Computed values

At the HSE06 level, Rb₃TiCl₆ (rubidium titanium chloride) in C2/c, no. 15 shows a high-frequency dielectric constant ε∞ of 2.71, an index of refraction (n) of 1.64, a birefringence of 0.014, a sub-bandgap reflectance of 0.059 and a clamped-ion polarisability of 25.0 Å³ per formula unit. According to r2SCAN + SOC, holes in Ga₂Te₅ (gallium telluride) in Cmc2₁, no. 36 (remark: The undoped crystal's own electrons and holes change the coefficient by 10 μV/K or more up to 10¹⁹ per cm³ at 900 K, and the second set's often at heavier doping and lower temperature too. Those values hang on the gap, and on giving electrons and holes the same relaxation time. r2SCAN usually makes a gap too narrow. HSE06 gives these bands a gap of 1.12 eV) has a S (300 K, doping 1e+18 cm⁻³) of 553 uV/K, a S (300 K, doping 1e+19 cm⁻³) of 366 uV/K, a S (300 K, doping 1e+20 cm⁻³) of 213 uV/K and a S (300 K, doping 1e+21 cm⁻³) of 58 uV/K.